Computed values

Compound  Space group  Method  Shear modulus [GPa]  Young's modulus [GPa]
AlTa₂O₆ (aluminum tantalum oxide)  #136  r²SCAN  131  336
BaV2O6  C222  r2SCAN+rVV10  26  67
Cd1 S1 Se4 Zn4  #44  r²SCAN  27  71
Th5BSb4  I4/m  r2SCAN+rVV10  42  109
AcGaO₃ (actinium gallium oxide)  #221  r²SCAN  113  283
Ga8 S3 Te12  #15  r2SCAN+rVV10  22  54
chalcopyrite silver indium telluride  -  r²SCAN  14  38
Zr₂ZnGa₂ intermetallic  #127  r²SCAN  69  174
LiCa₃OsO₆ (lithium calcium osmium oxide)  #167  r²SCAN  62  157
ScInSn  Cmcm  r²SCAN  42  104
SrAg₅In₇ intermetallic  #44  r2SCAN+rVV10  29  77
TlMnZrF₇ (thallium manganese zirconium fluoride)  #63  r2SCAN+U  27  73
Mg₁₅Si (magnesium silicide)  #187  r²SCAN  18  47
Sc₅Se₇ (scandium selenide)  #12  r²SCAN  39  99
Na5YO4  Immm  r²SCAN  39  97
La3BiSe6  Pnnm  r2SCAN+rVV10  29  77
Ir16 P1 Si15  #8  r²SCAN  91  240
LaNi₄Si (lanthanum nickel silicide)  #65  LDA  61  163
NiAs-type IrSb  -  GGA-PBEsol  63  170
Ca₄RuN₄ (calcium ruthenium nitride)  #2  r²SCAN  51  130
K₂HfO₃ (potassium hafnium oxide)  #193  r2SCAN+rVV10  46  119
yttrium orthoaluminate  #62  r²SCAN  125  314
LiBa₃Mg intermetallic  #26  GGA-PBEsol  5  13
columbite magnesium niobate  -  r2SCAN+rVV10  77  199